Computed values

compound	symmetry	case	theory	remark	result
NiAs-type CrSb(10-10)	-	7.0 Å thick	DFT (LDA)	doubtful: it includes the strain energy of another functional's geometry	surface energy 1.28 J/m2
Cs3Rb3Cl3IBr2	Cmm2, no. 35	neutral vacant Cl site (next to 2 Br, 4 Cl, 4 Cs and 4 Rb), relative to the pure elements, supercell of 36 atoms	DFT (r2SCAN)	doubtful: it includes the strain energy of another functional's geometry	formation energy 4.90 eV